Calculated properties

When the [Cu(OH)4]⁻ anion in water (square planar, singlet) is calculated with B3LYP-D4/C-PCM with no outer waters, the largest harmonic vibrational wave number ν̃ is 3782 cm⁻¹.
We ran B3LYP-D4/C-PCM with no outer waters on the aqueous [Ni(NH3)(H2O)5]²⁺ ion (octahedral, triplet) and found that its largest harmonic vibrational wave number ν̃ is 3827 cm⁻¹.
We ran B3LYP-D4/C-PCM with no outer waters on [Ba(HO2)(OH)(H2O)6](aq) (distorted dodecahedral, singlet, ligand bound by 1 O, protonated at O; ligand, in any protonation state: peroxide) and found that its largest harmonic vibrational wave number ν̃ is 3851 cm⁻¹.
When [B(C6H6O7)(OH)(H2O)](aq) (tetrahedral, singlet, ligand bound by 1 alcohol O and 1 carboxyl O, protonated at carboxyl O ×2; ligand, in any protonation state: citrate) is calculated with B3LYP-D4/C-PCM with no outer waters, the largest harmonic vibrational wave number ν̃ is 3827 cm⁻¹.
When the triply charged cation [Ru(NH3)3(H2O)3]³⁺ in water (octahedral, doublet) is calculated with B3LYP-D4/C-PCM with no outer waters, the largest harmonic vibrational wave number ν̃ is 3794 cm⁻¹.
We ran B3LYP-D4/C-PCM with no outer waters on the [SiO(OH)3]⁻ anion in water (tetrahedral, singlet) and found that its largest harmonic vibrational wave number ν̃ is 3828 cm⁻¹.
We ran B3LYP-D4/C-PCM with no outer waters on [ReO3F(H2O)2](aq) (distorted octahedral, singlet) and found that its largest harmonic vibrational wave number ν̃ is 3805 cm⁻¹.
We ran B3LYP-D4/C-PCM with no outer waters on aqueous [Cu(C6H4O2)2]²⁻ (square planar, doublet, ligand bound by 4 phenolic O; ligand, in any protonation state: catecholate) and found that its largest harmonic vibrational wave number ν̃ is 3182 cm⁻¹.